{"formula": "Ir1 Pt2 Ru3 Sn3 Ti3", "sg": "Imm2", "case": "+2.25% uniaxial strain along [100]", "xc": "GGA-PBEsol", "V/N [Å³/atom]": 16}
{"formula": "BaBiSbB2O7", "sg": "R3", "xc": "HSE", "V/N [Å³/atom]": 14}